Computed values

| Crystal | Symmetry | Functional | Volume-normalized absorption cross section of a small nanosphere in water (400–700 nm) [μm²/μm³] | Volume-normalized absorption cross section of a small nanosphere in water (700–1350 nm) [μm²/μm³] |
|---|---|---|---|---|
| Hf2TiRh9 | P4/mmm | r2SCAN | 10 | 3.4 |